LDA (VWN) predicts that Fe13Mn3 (P4/mmm, no. 123) has a net spin moment of 1.8 μ_B/atom.